First-principles data

## monoclinic Nb₄CoRu₅ (C2/m, #12)
r²SCAN results
magnetisation: 0.14 T
spin polarisation at Fermi level: 16 %

## orthorhombic MoGaAl₄ (Cmc2₁, #36)
r²SCAN results
wavelength (dip in reflectance): 580 nm
reflectance (dip in reflectance): 52 %

## tetragonal Pd₅Ag₂Zn (I4/mmm, #139)
r²SCAN results
unscreened plasma energy of free electrons: 5.21 eV
least unscreened plasma energy over polarisations: 5.16 eV
plasmonic quality −ε1/ε2 at 633 nm: 0.57
sunlight absorbed by an opaque piece: 31 %
daylight through a 10 nm film: 28 %
width of hyperbolic range: 0.00 eV

## hexagonal AcMnCuH₆ (P6̄m2, #187)
HSE results
theoretical band gap: 0.00 eV